Computed values

6H-SiC in P63mc, started as P63mc (form 2) | GFN1-xTB (tight binding) | energy relative to the R3m structure 3.54 meV/atom